DFT results

According to optB88-vdW, MoNbS4 (P-6m2, No. 187) (remark: doubtful: it includes the strain energy of another functional's geometry) has a formation energy of -1.1 eV atom⁻¹.
According to MACE-MPA-0 (machine-learned potential), ordered Sr0.5Ca0.5O (P4/mmm, No. 123) has a formation energy of -2.9 eV atom⁻¹.
At the WC level, Ti4FeS8 (F-43m, No. 216) (remark: doubtful: it includes the strain energy of another functional's geometry) shows a formation energy of -1.3 eV atom⁻¹.
According to PET-OMAD-S (machine-learned potential), ordered In0.5Ga0.5N (I-42d, No. 122) has a formation energy of -0.3 eV atom⁻¹.
According to PBE+U, Gd2CoSi2 (C2/m, No. 12) has a formation energy of -0.7 eV atom⁻¹.
According to PBE+D3, Ga3P2As (Imm2, No. 44) (remark: doubtful: it includes the strain energy of another functional's geometry) has a formation energy of -0.4 eV atom⁻¹.
At the PBE+D3(BJ) level, InB6P7 (Fmm2, No. 42) shows a formation energy of 0.2 eV atom⁻¹.
At the DFT-PBE level, Mn3Fe9Co4 (Pmmm, No. 47) shows a formation energy of 0.0 eV atom⁻¹.
At the r2SCAN+rVV10 level, HfZrTiO6 (P3m1, No. 156) (remark: doubtful: it includes the strain energy of another functional's geometry) shows a formation energy of -3.6 eV atom⁻¹.
According to DFT (LDA), WC-type TaC (P-6m2) has a formation energy of -0.3 eV atom⁻¹. Measurements on TaC (cubic, Fm-3m) find a formation enthalpy of -142.7 kJ/mol (298 K).
At the SevenNet-l3i5 (machine-learned potential) level, Nb2O5 (I4/mmm, No. 139) shows a formation energy of -2.4 eV atom⁻¹. In the lab, Nb2O5 (phase not stated) shows a formation enthalpy of -455.2 kcal/mol (298 K, combustion calorimetry).
According to DFT-PBE, Na2LaLuS4 (C2/m, No. 12) has a formation energy of -1.8 eV atom⁻¹.
According to r2SCAN+rVV10, HfMoCo2Si2 (Pmn21, No. 31) has a formation energy of -0.7 eV atom⁻¹.
According to LAK, Sn2GeSi (P3m1) (remark: doubtful: it includes the strain energy of another functional's geometry) has a formation energy of 0.1 eV atom⁻¹.
According to DFT (LDA), CoAgAl2 (P4/mmm, No. 123) (spins ferromagnetic) has a formation energy of -0.4 eV atom⁻¹.
At the DFT-r2SCAN level, CdZnPt2F12 (P-1) (remark: doubtful: it includes the strain energy of another functional's geometry) shows a formation energy of -1.9 eV atom⁻¹.
According to DFT-PBEsol, Pt5B4 (P63/mmc) has a formation energy of -0.1 eV atom⁻¹.
At the SCAN level, InGaS3 (R3c, No. 161) (remark: doubtful: it includes the strain energy of another functional's geometry) shows a formation energy of -0.6 eV atom⁻¹.
According to DFT-PBEsol, NaSbTe2 (P4/mmm) has a formation energy of -0.3 eV atom⁻¹.
At the vdW-DF-C09 level, SbBN2 (Amm2, No. 38) (remark: doubtful: it includes the strain energy of another functional's geometry) shows a formation energy of -0.4 eV atom⁻¹.
At the DFT-PBEsol level, Ba2ZrGeO6 (Amm2, No. 38) shows a formation energy of -2.8 eV atom⁻¹.
According to DFT-PBEsol, wurtzite Si0.5Ge0.5 (P63mc, No. 186) (remark: doubtful: it includes the strain energy of another functional's geometry) has a formation energy of 0.0 eV atom⁻¹.
According to DFT-r2SCAN, TiSiC2 (P3m1, No. 156) has a formation energy of -0.3 eV atom⁻¹.
At the DFT (LDA) level, Ba2PbHf3O9 (P4/mmm, No. 123) (remark: doubtful: it includes the strain energy of another functional's geometry) shows a formation energy of -3.4 eV atom⁻¹.
According to DFT-PBE, TiPtSe4 (P2/m, No. 10) (remark: doubtful: it includes the strain energy of another functional's geometry) has a formation energy of -0.7 eV atom⁻¹.
According to DFT-r2SCAN, LaGa6 (Pm-3m, No. 221) has a formation energy of 0.2 eV atom⁻¹.
According to DFT-r2SCAN, TiO2 (Pnma, No. 62) has a formation energy of -3.3 eV atom⁻¹. Measurements on TiO2 (rutile, P42/mnm) find a formation enthalpy of -944.6 kJ/mol, or -3.2633 eV/atom (298.15 K).
At the vdW-DF-cx level, ordered GeS0.25Se0.75 (Pm, No. 6) shows a formation energy of -0.4 eV atom⁻¹.
According to DFT-r2SCAN, Hf5ZrN6 (P2/m, No. 10) has a formation energy of -2.0 eV atom⁻¹.
According to DFT-PBE, ordered InSe0.25S0.75 (Pm, No. 6) (remark: doubtful: it relaxed to a cell whose proportions differ from the given one's by over 8%) has a formation energy of -0.5 eV atom⁻¹.
According to rev-vdW-DF2, Hg2ZnTe3 (I-4m2, No. 119) has a formation energy of -0.2 eV atom⁻¹.
At the DFT-PBE level, Ba2HfTiSe6 (Pmm2, No. 25) shows a formation energy of -1.5 eV atom⁻¹.